Calculations on the reaction H2* → 2 H* on Si/Ti-terminated C54-TiSi2(131) (axes a < b < c) with harmonic transition-state theory on RPBE//rev-vdW-DF2 yield a log10 of the forward rate constant in s⁻¹ (200 °C) of 7.6, a log10 of the forward rate constant in s⁻¹ (300 °C) of 8.3, a log10 of the forward rate constant in s⁻¹ (400 °C) of 8.8, a log10 of the backward rate constant in s⁻¹ (300 °C, per site at unit coverages) of 8.9 and a log10 of the reaction probability per collision from the gas (300 °C) of -4.5.

Calculations on missing O atom with 2 F atoms added, near the boundary of amorphous HfO₂ on amorphous In₃GaZn₂O₈ (0.1 Å into the a-HfO₂ from interface 1) with DFT (r2SCAN) (remark: one site in one model; a lower structure may be missing; not checked against measurements) yield a binding energy (positive if bound) relative to 2 separate atoms of interstitial F 5.7 Å into the amorphous HfO2 (Fermi level at the VBM of amorphous In3GaZn2O8) of 0.50 eV, a binding energy (positive if bound) relative to 2 separate atoms of interstitial F 5.7 Å into the amorphous HfO2 (Fermi level at mid-gap of amorphous In3GaZn2O8) of 0.50 eV and a binding energy (positive if bound) relative to 2 separate atoms of interstitial F 5.7 Å into the amorphous HfO2 (Fermi level at the CBM of amorphous In3GaZn2O8) of 0.50 eV.

Calculations on O interstitial at the perfect screw dislocation in cubic Si [Fd3̄m] (Burgers vector 1/2⟨110⟩, line along ⟨110⟩, core structure: glide set, reconstructed with a double period, one defect per 15.4 Å of line) with HSE06 on r2SCAN geometries (remark: the same calculation in r2SCAN missed its lab check; the clean core has a lower form, which was corrected for) yield a binding energy to the dislocation (positive if they attract, charge 0) of 1.35 eV.

Calculations on the gas-phase ligand exchange Pt(MeCp)(CH3)3 + SiH2Cl2 → PtH(MeCp)(CH3)2 + SiHCl2CH3 with PW6B95-D3(BJ)//ωB97X-D3(BJ) (remark: not checked against measurements) yield a reaction enthalpy at 298 K of -70.8 kJ/mol.

Calculations on I bound to the Sc vacancy in cubic Al₃Sc [Pm3̄m] (I coordination: 3 Sc + 9 Al, one Al atom shifted from Al site to Sc site) with r2SCAN+rVV10 on rescaled r2SCAN geometries (remark: not checked against measurements; the small cell strains the interstitial, raising its energy) yield a binding energy of interstitial I to the vacancy (positive if they attract, without zero-point energy) of 2.54 eV and a binding energy of interstitial I to the vacancy (positive if they attract, with zero-point energy from r2SCAN) of 2.54 eV.

Calculations on the reaction MoOF4 → MoOF3* + F* on bare Pt(111) (1.07 nm² cell) with r2SCAN+rVV10 (remark: not checked against measurements; its electronic state is in doubt; the product is barely a minimum) yield a reaction energy (from the separated reactants to the adsorbed products) of 0.05 eV.

With rev-vdW-DF2, we obtain for the band of the Si-O stretch of O bonded to Ga and Si (one mode per cell) at the reacting site after the step O-H* + GaMe3 → O-GaMe2* + CH4 on α-cristobalite SiO2(101) with 4.9 single silanols per nm² (1.6 nm² cell) (remark: the product may have lower forms) a mean length of the stretching bonds of 1.612 Å.

Calculations on tetragonal MgPd₅P [P4/mmm] ((100) single crystal, in-plane transport perpendicular to [010], fully diffuse surface scattering (p = 0)) with r2SCAN + a Boltzmann size-effect model (remark: not checked against measurements; its bulk resistivity comes from a calculation that missed its lab check) yield a thin-film resistivity at 295 K (5 nm thick) of 15.3 μΩ cm, a thin-film resistivity at 295 K (10 nm thick) of 12.2 μΩ cm and a thin-film resistivity at 295 K (20 nm thick) of 10.5 μΩ cm.

Calculations on Na on Ge's site in GeSi3 [P-4m2] (an ordered alloy, with the pure elements as reservoirs) with r2SCAN with HSE06 band edges (remark: not converged with the cell's size; not checked against measurements) yield a formation energy with Fermi level in mid gap of 3.88 eV and a most stable charge with Fermi level in mid gap of 0.00 e.

With scalar-relativistic r2SCAN, we obtain for an isolated pair of neutral Be and Ir atoms (lowest electronic state found) a highest occupied orbital energy (1 Å apart) of -4.89 eV, a highest occupied orbital energy (1.1 Å apart) of -5.27 eV, a highest occupied orbital energy (1.2 Å apart) of -5.20 eV, a highest occupied orbital energy (1.3 Å apart) of -5.67 eV, a highest occupied orbital energy (1.4 Å apart) of -5.41 eV and a highest occupied orbital energy (1.5 Å apart) of -5.21 eV.

Calculations on an O atom (bonded to 1 Ga and 2 Zn; to 1 Ga and 3 Zn without the defect; 2.73 Å from the defect) at an O vacancy holding one H (charge +1; as H on metal; the missing O was bonded to 1 Ga and 2 Zn; nearest metals Zn at 1.7 Å, Zn at 1.8 Å, Ga at 2.6 Å, Zn at 3.1 Å and Ga at 3.2 Å) in amorphous In-Ga-Zn oxide (In:Ga:Zn = 1:1:2) with DFT (r2SCAN) (remark: not checked against measurements; a learned potential made the glass; without the cell's charged background, about 0.2 eV higher per unit of positive charge; with the core hole its sign may differ) yield an initial-state O 1s binding-energy shift (relative to its element's mean in the defect-free film) of -0.14 eV and an initial-state O 1s binding-energy shift (relative to the same atom without the defect) of 0.01 eV.

Calculations on the Σ31 (7-32)[11-2] symmetric tilt grain boundary in bcc Mo with DFT (r2SCAN) (remark: this method missed its lab check) yield a grain boundary energy of 2.084 J/m² and an excess volume per area of 0.26 Å.